Computed values

Hf$_2$Si [#140] by r2SCAN, Reuss's bound at 300 K -> r2SCAN-calculated K$_{Reuss}$ at room temperature 144.0 GPa
B2 NiAl by r2SCAN, Reuss's bound at 300 K -> r2SCAN-calculated K$_{Reuss}$ at room temperature 168.3 GPa; vs expt.: bulk modulus 166 GPa
Ba$_6$Mg$_{23}$ [#225] by r2SCAN, Reuss's bound at 300 K -> r2SCAN-calculated K$_{Reuss}$ at room temperature 24.1 GPa
Li4PbO4 [Cmcm] by r2SCAN, Reuss's bound at 300 K -> r2SCAN-calculated K$_{Reuss}$ at room temperature 65.5 GPa
Fe3Ni2 [P4/mmm] by r2SCAN, Reuss's bound at 300 K -> r2SCAN-calculated K$_{Reuss}$ at room temperature 175.4 GPa; vs expt.: Fe0.60Ni0.40 (alloy, Fm-3m): bulk modulus 129 GPa (paramagnetic-state modulus)
LuMoO4 [P-1] by r2SCAN, Reuss's bound at 300 K -> r2SCAN-calculated K$_{Reuss}$ at room temperature 104.6 GPa
Ti$_4$InC$_2$ [#63] by r2SCAN, Reuss's bound at 300 K -> r2SCAN-calculated K$_{Reuss}$ at room temperature 156.6 GPa
HfNF [#14] by r2SCAN, Reuss's bound at 300 K -> r2SCAN-calculated K$_{Reuss}$ at room temperature 140.8 GPa
Co13Ni16 [I-43m] by r2SCAN, Reuss's bound at 300 K -> r2SCAN-calculated K$_{Reuss}$ at room temperature 204.2 GPa
Hf$_3$Zr$_2$Si$_4$ [#14] by r2SCAN, Reuss's bound at 300 K -> r2SCAN-calculated K$_{Reuss}$ at room temperature 144.0 GPa
Sc$_2$Ni$_3$ [#64] by r2SCAN, Reuss's bound at 300 K -> r2SCAN-calculated K$_{Reuss}$ at room temperature 123.3 GPa
Gd$_3$Pd$_4$ [#148] by r2SCAN, Reuss's bound at 300 K -> r2SCAN-calculated K$_{Reuss}$ at room temperature 90.9 GPa
CoPt$_3$O$_6$ [#65] by r2SCAN, Reuss's bound at 300 K -> r2SCAN-calculated K$_{Reuss}$ at room temperature 213.2 GPa
Th$_2$N$_2$Te [#139] by r2SCAN, Reuss's bound at 300 K -> r2SCAN-calculated K$_{Reuss}$ at room temperature 78.0 GPa
antiperovskite Lu3AlC [Pm-3m] by r2SCAN, Reuss's bound at 300 K -> r2SCAN-calculated K$_{Reuss}$ at room temperature 91.9 GPa
Ga$_2$TeS$_2$ [#109] by r2SCAN, Reuss's bound at 300 K -> r2SCAN-calculated K$_{Reuss}$ at room temperature 29.4 GPa